First-principles data

When the (Sb_Sn + V_Sn) complex in rutile tin dioxide (space group P4₂/mnm, no. 136) (charge -2, spin 1/2, about C1 symmetry, nucleus: Sn with 6 O at 2.06 to 2.07 Å, 3.56 Å from the atom with the most spin) is calculated with DD-PBE0 on HSE06 geometries (remark: not fully relaxed), the net spin on the atom (in its Voronoi cell) is -0.001 electrons.